[r2SCAN+rVV10] P42/nmc tetragonal HfO2, Mg on 6.25% of cation sites, compensating O vacancies on 3.12% of O sites, -2% biaxial strain relative to the polar phase's (111) plane, lowest-energy orientation for this phase, one Hf30Mg2O62 SQS cell (remark: the tetragonal cell is distorted, and is tetragonal only on average): mean net Bader charge of Mg = 1.77 e, mean net Bader charge of Hf = 2.73 e, mean net Bader charge of O = -1.38 e
[r2SCAN+rVV10] Pca2₁ ZrO2 with Mg on 6.25% and W on 6.25% of the cation sites, 0 GPa, Zr28Mg2W2O64 quasirandom supercell, single configuration: mean net Bader charge of Mg = 1.77 e, mean net Bader charge of Zr = 2.69 e, mean net Bader charge of W = 3.14 e, mean net Bader charge of O = -1.33 e
[r2SCAN+rVV10] Mg/W co-doped orthorhombic Pbcn HfO2 with 6.25% Mg and 6.25% W on the cation sites, 0 GPa, Hf28Mg2W2O64 quasirandom supercell, single configuration: mean net Bader charge of Mg = 1.77 e, mean net Bader charge of Hf = 2.73 e, mean net Bader charge of W = 3.17 e, mean net Bader charge of O = -1.35 e